Computed values

| formula | symmetry | case | method | remark | result |
|---|---|---|---|---|---|
| B and Y co-doped wurtzite AlN (8.33% and 8.33% of cation sites, respectively) | - | zero stress, single Al₄₀B₄Y₄N₄₈ SQS, monodomain state | hybrid DFT (HSE06) | not checked against measurements | e33 1.75 C/m²; e31 -0.49 C/m²; e15 -0.34 C/m²; piezoelectric modulus e31,f of a laterally clamped film -1.15 C/m² |
| polar orthorhombic (Pca21) Hf0.5Zr0.5O2 with Ce on 18.8% of the cation sites | - | stress-free, one quasi-random Hf13Zr13Ce6O64 cell, uniform polarization reversal with oxygen crossing the cation planes, through Pbcm | r2SCAN+rVV10 | not checked against measurements | polarization reversal barrier 133.3 meV per formula unit; energy difference between the reversed and initial states at fixed dopant positions 2.1 meV per formula unit; spontaneous polarisation along c, taken as half the switched charge 73.2 μC cm⁻² |
| SiH₂I₂(ads) on Cu(111) | - | - | optB88-vdW//rev-vdW-DF2 | the same calculation in rev-vdW-DF2 missed its lab check on binding energies; an adsorbate has partly split; some starts fell apart, so it may be short-lived | harmonic-oscillator adsorption free energy at 10 Pa, 200 °C -0.80 eV; harmonic-oscillator adsorption free energy at 10 Pa, 300 °C -0.56 eV; harmonic-oscillator adsorption free energy at 10 Pa, 400 °C -0.31 eV |
| one N atom replacing one O atom in a-Ga₂O₃ | - | charge -1, as a nitride ion, with N bonded to Ga at 1.82 Å, Ga at 1.83 Å, Ga at 1.89 Å | DFT (r2SCAN) | a learned potential made the glass | wavenumber of the highest harmonic normal mode of the defect in a frozen host 883 1/cm; net Bader charge of that nitrogen atom -1.63 e |
| amorphous In₂O₃ | - | O atom (neighbours In at 2.09 Å (which has 6 O), In at 2.09 Å (5 O), In at 2.23 Å (5 O); 3.59 Å from the defect) at an O vacancy (charge +2; the missing O was bonded to 3 In; nearest metals In at 2.5 Å, In at 2.9 Å, In at 3.2 Å, In at 3.6 Å and In at 3.8 Å) | LAK with a full core hole on r2SCAN geometries | such values missed their lab check; a learned potential made the glass; includes a lasting rearrangement of the glass | shift in the O K-edge absorption threshold with respect to the same atom without the defect -0.03 eV; change in oxygen K-edge X-ray absorption centroid energy from that of the same atom without the defect 0.08 eV |
| L10 PtZn | #123 | - | PBEsol + Boltzmann transport | the same calculation in r2SCAN missed its lab check | phonon-limited electrical resistivity along a at 373 K 4.49 uOhm cm; c-axis phonon-limited resistivity at 373 K 2.98 uOhm cm; orientationally averaged phonon-limited resistivity at 373 K 3.84 uOhm cm |
| amorphous Si₃N₄ with 4.3×10¹⁴ cm⁻² NH₂ and 4.3×10¹⁴ cm⁻² NH | - | inhibitor layer of methanesulfonic acid (bound by MeSO3H + NH2* → CH3SO3* + NH3), lateral cell area: 1.16 nm² | rev-vdW-DF2//r2SCAN+rVV10 | r2SCAN+rVV10 missed its lab check on layers' densities and losses; one patch of a glass that a learned potential made; the slab has a lower form | coverage-dependent reaction energy per added molecule (0 to 0.9 molecules per nm²) -1.02 eV; coverage-dependent reaction energy per added molecule (0.9 to 1.7 molecules per nm²) -0.97 eV; coverage-dependent reaction energy per added molecule (1.7 to 2.6 molecules per nm²) -0.73 eV; coverage-dependent reaction energy per added molecule (2.6 to 3.4 molecules per nm²) -0.75 eV; coverage-dependent reaction energy per added molecule (3.4 to 4.3 molecules per nm²) 0.10 eV |
| melt-quenched amorphous InGaZnO₄ (quench rate 270 K/ps) | - | Ga atom (bonded to 5 O; 3.85 Å from the defect) at an O vacancy (charge +2; the missing O was bonded to 2 In and 2 Zn; nearest metals In at 2.2 Å, In at 2.4 Å, Zn at 2.7 Å, Zn at 2.9 Å and Zn at 3.1 Å) | DFT (r2SCAN) | such values missed their lab check; a learned potential made the glass | gallium-71 quadrupolar coupling C_Q 14.6 MHz; quadrupolar asymmetry 0.65 |
| loss of one I atom from adsorbed SiI₃CH₂CHCH₂ to the surface, forming SiI₂CH₂CHCH₂* and I*, on Si-terminated CoSi₂(111) | - | - | optB88-vdW//rev-vdW-DF2 | the same calculation in rev-vdW-DF2 missed its lab check | activation energy (Ea) relative to the adsorbed reactant state 0.54 eV; ETS − E(gas-phase reactant) -0.36 eV |
| N-adatom 2×2 surface of AlN(0001), covered with H | - | reaction In(CH3)3(g) + H* → In(CH3)2* + CH4(g) (exchange with a surface group; the molecule's C atom bonds to the surface group's H atom, and the rest of the molecule stays on the surface) at a surface N adatom, 1.00 nm² slab cell | ωB97M-V//r2SCAN+rVV10 | not checked against measurements | reactant adsorption energy (negative if bound) -1.08 eV; reaction energy after desorption of the gaseous product, relative to the separated reactants -0.91 eV; E(adsorbed products) − E(separated reactants), before desorption -1.08 eV; desorption energy of the gaseous product 0.17 eV |
| quartz (O₂Si) | #154 | S_O-Mg_Si pair, q = +2 | DFT (r2SCAN) | such values missed their lab check | initial-state ΔBE(Si 2p) vs. defect-free crystal (single atom at r = 4.6 Å from defect center) 2.15 eV |
| NH₃ on CsCl-type RuSi(110) terminated by both Ru and Si | - | - | detailed balance with unit sticking on r2SCAN+rVV10//rev-vdW-DF2 | the same calculation in rev-vdW-DF2 missed its lab check on binding energies | desorption rate constant at 200 °C, log10(k/s⁻¹) 4.6; desorption rate constant at 300 °C, log10(k/s⁻¹) 6.4; desorption rate constant at 400 °C, log10(k/s⁻¹) 7.7 |